Calculated properties

r2SCAN on r2SCAN+rVV10 geometries run on Ru(0001) with a quarter monolayer of atomic oxygen adsorbed at hcp hollows in a (2×2) arrangement, intact adsorbed InMe3, surface coverage 0.99 nm⁻² (remark: at best metastable, as a reacted form is lower) finished: work function with the adsorbate = 4.85 eV